Calculated properties

MgSbO2F in P21/m was studied in rVV10, where its ⟨d⟩ from the Mg site to its 4 NNs equals 2.033 Å.
Within DFT-PBEsol, HfNb3 in Fm-3m is found to have an average volume per atom of 18 Å3/atom.
Within DFT-r2SCAN, Cu4As in I4/m (+1.2% uniaxial strain along [110]) is found to have an average volume per atom of 13 Å3/atom.
Within MACE-MPA-0 (machine-learned potential), AlNiP in F-43m is found to have a wavenumber of the lowest-lying optical phonon at the Brillouin zone centre (negative if imaginary) of 221.7 cm⁻¹.
Within DFT-HSE06, La3PSe2 in C2/m is found to have an average volume per atom of 28 Å3/atom.
Within DFT-PBEsol, Ga2Te5 in I4/m (+1.2% shear strain between [001] and [110]) (remark: doubtful) is found to have a mean clamped-ion dielectric constant of 17.17 and a directionally averaged long-wavelength refractive index of 4.144.
Cu2SiO4 in I-42d (+1.6% biaxial strain in the (001) plane, other dimensions held) was studied in PET-OMat-S (machine-learned potential), where its wavenumber of the lowest-lying optical phonon at the Brillouin zone centre (negative if imaginary) equals 65.34 cm⁻¹.
Fe2CuAl3 in P4/mmm (-0.75% uniaxial strain along [110]) was studied in DFT (LDA), where its density of states within about 0.2 eV of the Fermi energy equals 0.852 states/eV per atom, its spin polarization near EF equals -11.98 % and its largest local magnetic moment (spin contribution) equals 0.103 μB.
KMgP in P4/nmm was studied in LAK, where its calculated E_gap equals 2.6 eV.
HfZrCN in I-4m2 was studied in mBEEF, where its density of states within about 0.2 eV of the Fermi energy equals 0.214 states/eV per atom.
Within N12, ZnHfZr in I4mm is found to have a density of states within about 0.2 eV of the Fermi energy of 0.886 states/eV per atom, a mean Fermi velocity ⟨vF⟩ of 3.384 10⁵ m/s, a G_Hill of 45.33 GPa, an aggregate Young's modulus Y (VRH) of 119.3 GPa, an elastic modulus C11 of 168.4 GPa and an elastic modulus C12 of 57.94 GPa.
Ni7CoTi4 in P2/m was studied in DFT-r2SCAN, where its average volume per atom equals 12 Å3/atom.